DFT results

formula & symmetry & method & result \\
\hline
YNiH3 & Pm-3m & phonons alone in r2SCAN, at 300 K & electron λ_mfp (300 K, r2SCAN) 7.8 nm \\
orthorhombic Rb2SiO3 (rubidium silicate) & Cmcm, orthorhombic & r2SCAN+rVV10 & computed E_gap 4.15 eV \\